* PtSrAs (No. 43): HSE06 mean atomic volume 23.1 Å³ per atom